Calculated properties

Formula, Space group, Case, Theory, Remark, Defect formation energy [eV]
MnFe4Pt3Ni4, Pmmm, "neutral Ni vacancy (next to 6 Fe, 2 Ni and 4 Pt), 48-atom cell, from the pure elements", DFT-PBEsol, -, 2.0
ScHf2NbO8, #82, "neutral Hf vacancy (V_Hf) (4-fold site), 24-atom cell, from the pure elements", BEEF-vdW, doubtful: it includes the strain energy of another functional's geometry, 15.9
BaP2O4H4, #68, "neutral Ba vacancy (V_Ba), 44-atom cell, from the pure elements", r2SCAN+D3(BJ), -, 12.1
ordered Ga0.8Al0.2As0.2Sb0.8, #8, "neutral Sb antisite on the Ga site (Sb_Ga) (site 2 of 4), 30-atom cell, from the pure elements", DFT (LDA), doubtful: it includes the strain energy of another functional's geometry, 1.7